Task: estimate the LDA result for Hf2SnGeO8 [Cmmm, orthorhombic] (remark: doubtful: it includes the strain energy of another functional's geometry).
Answer: ΔE_f -2.89 eV per atom

Task: estimate the rVV10 result for YGa3 [P63/mmc] (remark: doubtful: it includes the strain energy of another functional's geometry).
Answer: ΔE_f -0.48 eV per atom

Q: What does PET-OMAD-S (machine-learned potential) give for AlBN2 [Cm, monoclinic] (remark: doubtful: it includes the strain energy of another functional's geometry)?
A: The ΔE_f is -1.04 eV per atom.

Task: estimate the PBEsol result for AgCu2Al [F-43m].
Answer: ΔE_f -0.08 eV per atom

Q: What does vdW-DF-C09 give for Cu2GeSnO4 [P4mm]?
A: The ΔE_f is -0.98 eV per atom.

Q: What does MACE-MPA-0 (machine-learned potential) give for Li6MgO4 [P63mc, hexagonal]?
A: The ΔE_f is -1.95 eV per atom.

Q: What does PBEsol give for LiBiHf2O6 [P4/mmm] (remark: doubtful: it includes the strain energy of another functional's geometry)?
A: The ΔE_f is -2.53 eV per atom.

Q: What does PET-MAD-S 1.6 (machine-learned potential) give for YSc2AlN4 [I-4m2, tetragonal]?
A: The ΔE_f is -1.77 eV per atom.